* a C dangling bond (backed by three Si, a C adatom over a second-layer C) with N in place of the C near the interface of SiO2 on the polar faces of 4H-SiC, 0.4 Å into the amorphous SiO2 from interface 1, the Si face, (0001), of 4H-SiC against SiO2: TASK (remark: one site in one model; includes a wider rearrangement of the stack; the same calculation in HSE06 missed its lab check) transition level above valence band of 4H-SiC (+1/0) 0.99 eV, transition level above valence band of 4H-SiC (0/-1) 1.76 eV